First-principles data

Compound & Space group & Method & Lowest zone-center optical phonon frequency (negative if imaginary) [cm^-1] \\
\hline
Sn3Te2Se & P-3m1 & GGA-PBEsol & 28.76 \\